Simulation summary

Crystal; Space group; Theory; Remark; Energy relative to the composition-weighted average of TlCuS and TlAgS in their P4/nmm forms [meV atom⁻¹]
Tl2CuAgS2; P-4m2; rVV10; doubtful: the cell and its end members may not have kept one structure; 43.36